Simulation summary

| compound | theory | remark | result |
|---|---|---|---|
| Ba2ZrO4(001) (I4/mmm) covered by BN(100) (F-43m) | r2SCAN+rVV10 | - | W_sep 1.54 J m-2; closest atomic contact across the interface 1.39 Å; interfacial dipole 3.44 eV |
| P21/c HfO2(11-1) on P2/c YTaO4(11-1) | r2SCAN+rVV10 | - | W_sep 2.38 J m-2; closest atomic contact across the interface 1.91 Å; interfacial dipole 0.176 eV |
| Mg3P2(110) (Ia-3) covered by Sb2Se3(101) (Pnma) | r2SCAN+rVV10 | - | W_sep 0.576 J m-2; closest atomic contact across the interface 2.28 Å; interfacial dipole 0.653 eV |
| Pnma GeSe(001) on Fm-3m CaF2(110), fit 2 | r2SCAN+rVV10 | - | W_sep 0.297 J m-2; closest atomic contact across the interface 2.98 Å; interfacial dipole 0.682 eV |
| TaTe4(100) (P4/mcc) covered by C(0001) (P63/mmc) | r2SCAN+rVV10 | - | W_sep 0.271 J m-2; closest atomic contact across the interface 3.54 Å; work function difference (C minus TaTe4) -0.488 eV |
| CrN(100) (Fm-3m) covered by AlGaAs2(100) (P-4m2) [zincblende (110)] | r2SCAN+rVV10 | - | W_sep 1.05 J m-2; closest atomic contact across the interface 1.95 Å; interfacial dipole 1.11 eV |
| Cmcm YGe3(021) on P4/nmm ZrSiSe(001) | r2SCAN+rVV10 | - | W_sep 0.491 J m-2; closest atomic contact across the interface 2.73 Å; work function difference (YGe3 minus ZrSiSe) -0.428 eV |
| SiC(110) (F-43m) covered by ScPtSb(110) (F-43m) | r2SCAN+rVV10 | - | W_sep 2.31 J m-2; closest atomic contact across the interface 2.20 Å; interfacial dipole -0.986 eV |
| BiInO3(100) (Pna21) covered by SiS2(010) (Ibam) | r2SCAN+rVV10 | - | W_sep 0.273 J m-2; closest atomic contact across the interface 2.97 Å; interfacial dipole -0.338 eV |
| V2AlC(0001) (P63/mmc) covered by Ca(111) (Fm-3m) | r2SCAN+rVV10 | - | W_sep 2.31 J m-2; closest atomic contact across the interface 2.88 Å; work function difference (Ca minus V2AlC) -1.77 eV |
| Sb2Te3(0001) (R-3m) covered by CuAlTe2(110) (I-42d) | r2SCAN+rVV10 | - | W_sep 0.182 J m-2; closest atomic contact across the interface 2.90 Å; interfacial dipole 0.447 eV |
| InAs(110) (F-43m) covered by MgB4(101) (Pnma), fit 2 | r2SCAN+rVV10 | - | W_sep 1.52 J m-2; closest atomic contact across the interface 2.07 Å; interfacial dipole -1.51 eV |
| TeO2(100) (P41212) covered by AgScSe2(10-12) (P-3m1) | r2SCAN+rVV10 | - | W_sep 0.646 J m-2; closest atomic contact across the interface 2.03 Å; interfacial dipole 1.39 eV |
| P63/mmc La(0001) on Fm-3m BaF2(111) | r2SCAN+rVV10 | this method failed a lab check: work of separation | W_sep 0.524 J m-2 |
| RbNdS2(10-14) (R-3m) covered by Na(110) (Im-3m) | r2SCAN+rVV10 | this method failed a lab check: work of separation | W_sep 0.315 J m-2 |
| Cu3TaTe4(100) (P-43m) covered by Au(100) (Fm-3m) | r2SCAN+rVV10 | this method failed a lab check: work of separation | W_sep 1.18 J m-2 |
| AlP(110) (F-43m) covered by CaZrO3(010) (Pnma) | r2SCAN+rVV10 | - | W_sep 1.61 J m-2; closest atomic contact across the interface 1.83 Å; interfacial dipole -1.97 eV |
| CoGe(100) (C2/m) covered by Pt(111) (Fm-3m) | r2SCAN+rVV10 | - | W_sep 3.67 J m-2; closest atomic contact across the interface 2.42 Å; work function difference (Pt minus CoGe) 1.09 eV |
| Ba2ZnN2(101) (I4/mmm) covered by InSe(0001) (P-6m2) | r2SCAN+rVV10 | - | W_sep 0.442 J m-2; closest atomic contact across the interface 3.43 Å; interfacial dipole 2.86 eV |
| Ba2SnO4(001) (I4/mmm) covered by CdS(10-10) (P63mc) | r2SCAN+rVV10 | - | W_sep 0.681 J m-2; closest atomic contact across the interface 2.20 Å; interfacial dipole 2.61 eV |
| Ir3Si4(100) (Pnma) covered by Al(100) (Fm-3m) | r2SCAN+rVV10 | - | W_sep 2.80 J m-2; closest atomic contact across the interface 2.41 Å; work function difference (Al minus Ir3Si4) -0.453 eV |
| Cu(100) (Fm-3m) covered by Zr3O(10-11) (R-3c) | r2SCAN+rVV10 | - | W_sep 3.22 J m-2; closest atomic contact across the interface 2.32 Å; work function difference (Zr3O minus Cu) -1.43 eV |
| Au(100) (Fm-3m) covered by Cu3Sn(001) (Pmmn) | r2SCAN+rVV10 | - | W_sep 2.08 J m-2; closest atomic contact across the interface 2.56 Å; work function difference (Cu3Sn minus Au) -0.507 eV |
| ZnRh2O4(110) (Fd-3m) covered by PtCoO2(01-12) (R-3m) | r2SCAN+rVV10 | this method failed a lab check: work of separation | W_sep 1.87 J m-2 |